Computed values

Within optPBE-vdW, MgLa$_2$SnO$_6$ (space group R$\bar{3}$) (+2.4% uniaxial deformation along [0001], cell otherwise fixed) is found to have an E$_{strained}$ − E$_{unstrained}$ of 4.681 meV atom⁻¹ and a uniaxial tensile stress (negative in compression) of 4.910 GPa.

Within PBEsol, Ra2MgF6 (space group I4/mmm) is found to have a Voigt–Reuss–Hill shear modulus of 33.47 GPa, a modulus of elasticity (Hill average) of 85.29 GPa, a c$_{11}$ of 118.4 GPa, a c$_{12}$ of 37.10 GPa and a c$_{13}$ of 43.75 GPa.

Within PET-MAD-S 1.6+D3(BJ) (machine-learned potential), In$_3$Ga$_2$Al$_2$Sb$_7$ (space group I$\bar{4}$m2) is found to have a formation enthalpy of -0.20 eV atom⁻¹.

Within GAM, PbZn$_2$Te$_3$ (space group Imm2) is found to have an average volume per atom of 37.3 A^3/atom.

Within PET-MAD-S 1.6 (machine-learned potential), ZrPdIn$_5$ (space group P4/mmm) is found to have a Voigt–Reuss–Hill shear modulus of 20.72 GPa, a modulus of elasticity (Hill average) of 56.55 GPa, a c$_{11}$ of 103.8 GPa, a c$_{12}$ of 42.05 GPa, a c$_{13}$ of 60.89 GPa and a c$_{33}$ of 92.10 GPa.

Within LDA, Ta2W2Se6TeS (space group Cm) (remark: doubtful: it includes the strain energy of another functional's geometry) is found to have a mixing energy relative to TaWSe$_3$Te and TaWSe$_3$S in the Pm structure of 0.020 meV atom⁻¹.

ErSeF (space group P4/nmm) was studied in r2SCAN, where its net spin moment equals 0.98 μB per atom.

Within PBEsol+D3(BJ), BaGa₂SeSTe₂ (space group Ama2, No. 40) is found to have a directionally averaged hole effective mass (harmonic mean) of 0.631 m0.

A15 Nb$_3$Rh (+1.5% biaxial strain in (001), no Poisson relaxation) was studied in r2SCAN, where its ⟨d$_{NN}$⟩ equals 2.671 angstrom, its shortest Nb–neighbor distance in the first coordination shell equals 2.574 angstrom and its maximum first-shell bond length around niobium equals 3.192 angstrom.

Within WC, wurtzite beryllium telluride (+1.5% biaxial strain in (11$\bar{2}$0), no Poisson relaxation) is found to have a calculated E$_{gap}$ of 2.11 eV. In experiments on unstrained BeTe (zinc blende, F-43m), the band gap is 2.8 eV (300 K, indirect, optical reflection).

Within vdW-DF-cx, Ti$_2$PdTe$_3$Se$_3$ (space group R3) (remark: doubtful: it includes the strain energy of another functional's geometry) is found to have a formation enthalpy of -0.69 eV atom⁻¹.

Pb3Sn3S2Se4 (space group P-3m1) was studied in SOGGA11-X, where its calculated direct band gap equals 1.458 eV.